Computed values

r²SCAN predicts that Ge₂MoN₄ in P6₃/mmc, #194 has a lowest E_f (antisite pair) of 7.18 eV. HSE06 predicts that Ca₃O(CO₄) in I4/mcm, #140 has a calculated E_g (direct) of 6.58 eV. r²SCAN gives Tb₆ThSe₈ in Cmmm, #65 a formation energy from the elements of -2.06 eV atom⁻¹. r²SCAN predicts that Nd₆Mg₂₀In₃ in R3̄m, #166 has a V/N of 25.3 Å³ per atom. r²SCAN predicts that Nb3Cu2Tl2 in P4/mmm has a K_0 of 95 GPa. r²SCAN gives beta-Ga₂O₃ in C2/m, #12 a r2SCAN electronic dielectric constant of 3.77. As measured, it has an electronic permittivity of 3.72 (square of refractive index). r²SCAN predicts that the ZrSe (110) surface in I4₁md, #109 has a surface energy per unit area of 1.41 J/m2. r2SCAN+rVV10 predicts that CsSc₁₆Hf₆Te₃₆ in P2/m, #10 has an elongation of the equilibrium crystal habit of 1.01 and a proportion of the equilibrium particle surface occupied by the dominant facet type of 74 %.